Calculated properties

At the r2SCAN meta-GGA level, the (101) surface of V8Au [I4/mmm] (5.8 Å film) shows a density of states within about 0.2 eV of the Fermi energy of 1.473 states/eV per atom.
According to SG4, a Mo₃W₂Nb₂(001) slab [C2/m] (21.1 Å thick) has a density of states within about 0.2 eV of the Fermi energy of 0.629 states/eV per atom.
At the optPBE-vdW level, the (110) surface of In5PAs4 [I4/mmm] (11.2 Å film) (remark: doubtful) shows a density of states within about 0.2 eV of the Fermi energy of 0.595 states/eV per atom.
At the SOGGA level, a NbCaB₄(112̄0) slab [P6/mmm] (4.6 Å thick) (remark: doubtful) shows a density of states within about 0.2 eV of the Fermi energy of 0.298 states/eV per atom.